Calculated properties

## VCr5Mn6 (space group Cmmm)
r²SCAN results
formation energy per atom: -0.04 eV per atom